First-principles data

crystal & symmetry & system & theory & remark & result \\
\hline
a-Al2O3 slab with 7.2 surface OH per nm² & - & reaction [C2H3O2]* + MoOF4 → F* + [C2H3O2]MoOF3* at a full inhibitor layer of acetic acid (bound by AcOH + OH* → C2H3O2* + H2O; 5.4 per nm²), in-plane cell area 1.11 nm², pressure of the gas 10 Pa & transition-state theory on r²SCAN+rVV10 & not checked against measurements; from a constrained structure, not a true saddle; one patch of a glass that a learned potential made; the constraint may raise the top; the reference layer relaxed to a lower form; the slab has a lower form; the top lies beyond the product, and no barrier on the way was located; with estimated vibrations & log10 of the prefactor of the reaction from the adsorbed state in s⁻¹ (400 °C) 13.2 \\
amorphous In-Ga oxide (In:Ga = 3:1) & - & In atom (bonded to 5 O and 1 H; to 6 O without the defect; 2.07 Å from the defect) at an O vacancy holding two H (charge 0; as two H on metals; the missing O was bonded to 2 In and 2 Ga; nearest metals Ga at 2.1 Å, In at 2.1 Å, Ga at 2.2 Å, In at 2.5 Å and Ga at 3.3 Å) & HSE06 on r²SCAN geometries & such values missed their lab check, which had only other elements; a learned potential made the glass; the sign means little, as η is near 1 & quadrupole coupling C_Q of ¹¹⁵In -224 MHz \\
HCl-modified Si(100) (5.1 HCl nm⁻² added to the bare p(2×2) buckled-dimer surface) & - & recoil ejection of Cl from the surface, momentum imparted along the outward normal to the topmost atom, Cl, held to the surface by 1 Cl-Si bond, 1.18 nm² surface cell at 0 K & r²SCAN+rVV10 on r²SCAN geometries & the same calculation in r2SCAN missed its lab check on differences between elements' cohesive energies & frozen-atom removal energy (to take neutral Cl far away with every atom frozen) 4.30 eV \\
melt-quenched amorphous InGaZnO4 (quench rate 3 K/ps) & - & Ga atom (bonded to 4 O; 2.76 Å from the defect) at an O vacancy holding one H (charge +1; as H on metal; the missing O was bonded to 3 Ga; nearest metals Ga at 1.6 Å, Ga at 2.1 Å, Ga at 2.7 Å, Ga at 2.8 Å and In at 3.3 Å) & r2SCAN & not checked against measurements; a learned potential made the glass; includes a lasting rearrangement of the glass; without the cell's charged background, about 0.2 eV higher per unit of positive charge; with the core hole its sign may differ & initial-state Ga 1s binding-energy shift (relative to its element's mean in the defect-free film) 0.01 eV; initial-state Ga 1s binding-energy shift (relative to the same atom without the defect) 0.05 eV \\
hydroxylated monoclinic HfO2(-111), with 2.3 terminal OH and 2.3 bridging OH per nm² & - & Cl atom (bonded to Si, and to Hf of the surface) of intact adsorbed SiMe3Cl, coverage 0.76 per nm² & HSE06 ΔSCF on r²SCAN+rVV10 geometries & its lab check passed, but had no case like this; at best metastable, as a reacted form is lower & core-level Cl 2p3/2 binding energy (from the vacuum level of the adsorbate-free surface, calibrated to one measured line) 205.26 eV \\
AuAl2 & Fm-3m & F at a vacancy trap on the Al sublattice, F at a site neighboring 1 Al & r²SCAN+rVV10 on rescaled r²SCAN geometries & not checked against measurements & binding energy of interstitial F to the vacancy (positive if they attract, without zero-point energy) 0.86 eV \\
V_O in a-In-Zn-O (In:Zn = 1:3) & - & Δμ = 0 relative to ½O2, EF = CBM, sample 1 with 153 atoms & HSE06 (relaxed in HSE06) & a learned potential made the glass; not checked against measurements & lowest formation energy plus long-range migration barrier (charge +2) 3.10 eV \\
SiO2 on the {0001} faces of 4H-SiC & - & O dangling bond (backed by one Si) with F in place of the O (charge 0; 3.3 Å into the amorphous SiO2 from the interface at the Si face (0001) of 4H-SiC; nearest its centre are F at 0.0 Å, Si at 1.6 Å and O at 2.6 Å) in a stack & PBEsol on HSE06 geometries & atoms' shifts narrowly missed their lab check; one small model of the interface & initial-state Si 2p binding-energy shift caused by the defect (one atom 3.9 Å from the defect's centre) 0.11 eV \\